Computed values

orthorhombic SnSr2Se3 [Immm, #71]
functional: r²SCAN + spin-orbit coupling
undoped Seebeck coefficient (a, 900 K): -431 μV/K
undoped Seebeck coefficient (b, 900 K): -310 μV/K
undoped Seebeck coefficient (c, 900 K): 388 μV/K

orthorhombic Pb3O4 [Pbam, #55]
functional: r2SCAN meta-GGA
electronic permittivity: 5.91
ionic permittivity: 17.0
refractive index: 2.43
birefringence: 0.189
reflectance below the gap: 0.174
electronic polarisability: 17.7 Å³ per formula unit
observed: Pb3O4 (minium): refractive index = 2.42 (at 589 nm, single listed value); Pb3O4 (tetragonal, P42/mbc): size of the birefringence = 0.01 (at 589 nm)

rhombohedral Bi2SeS2 [R-3m, #166], at 300 K
functional: r²SCAN+rVV10
frequency below which heat is carried (50%): 31 cm-1
frequency below which heat is carried (90%): 100 cm-1

MgCrO4 [Cmcm], at 600 K
functional: r2SCAN meta-GGA
lattice thermal conductivity (a): 6.2 W/(m K)
lattice thermal conductivity (b): 4.0 W/(m K)
lattice thermal conductivity (c): 3.5 W/(m K)